Calculated properties

gas-phase dissociation SiMe2F → SiMe2 + F by B2GP-PLYP-D3(BJ)//ωB97X-D3(BJ) (remark: not checked against measurements) -> bond dissociation energy at 0 K 5.55 eV
the gas-phase dissociation MeN=CH2 → H2CN + CH3, parent molecule: N-methylmethanimine by PBE0-D3(BJ)//ωB97X-D3(BJ) (remark: not checked against measurements) -> bond dissociation energy at 0 K 3.01 eV
the gas-phase dissociation GeCl2(OMe2) → GeCl(OMe2) + Cl by B2GP-PLYP-D3(BJ)//ωB97X-D3(BJ) (remark: not checked against measurements) -> bond dissociation energy at 0 K 4.11 eV
gas-phase dissociation Fe(C4H6)(CO) → Fe(CO) + 1,3-C4H6, ligand: butadiene by B2GP-PLYP-D3(BJ)//ωB97X-D3(BJ) (remark: not checked against measurements; a ground state's spin is unsure) -> bond dissociation energy at 0 K 2.28 eV
gas-phase dissociation Hf(NMe2)(OH) → Hf(NMe2) + OH by B2GP-PLYP-D3(BJ)//ωB97X-D3(BJ) (remark: not checked against measurements) -> bond dissociation energy at 0 K 5.68 eV
unimolecular decomposition of GaFI(g) to GaF(g) and I(g) by r2SCAN-D4//ωB97X-D3(BJ) (remark: not checked against measurements) -> bond dissociation energy at 0 K 0.98 eV
the gas-phase dissociation CHF2I → CHF2 + I by ωB97M-V//ωB97X-D3(BJ) (remark: not checked against measurements) -> bond dissociation energy at 0 K 2.19 eV
fragmentation of CrS into chromium and sulfur atoms in the vapor phase by r2SCAN-D4//ωB97X-D3(BJ) (remark: not checked against measurements) -> bond dissociation energy at 0 K 3.34 eV
gas-phase dissociation AlH3(OMe2) → AlH2(OMe2) + H by CCSD(T)//ωB97X-D3(BJ) (remark: not checked against measurements) -> bond dissociation energy at 0 K 3.74 eV
unimolecular decomposition of CH2FCN(g) to CH2FC(g) and N(g), parent molecule: fluoroacetonitrile by r2SCAN-D4//ωB97X-D3(BJ) (remark: not checked against measurements) -> bond dissociation energy at 0 K 8.73 eV
gas-phase dissociation SnH3Me → SnH3 + CH3 by r2SCAN-D4//ωB97X-D3(BJ) (remark: not checked against measurements) -> bond dissociation energy at 0 K 2.66 eV
unimolecular decomposition of AsH(CF3)(g) to As(CF3)(g) and H(g) by ωB97M-V//ωB97X-D3(BJ) (remark: not checked against measurements) -> bond dissociation energy at 0 K 2.94 eV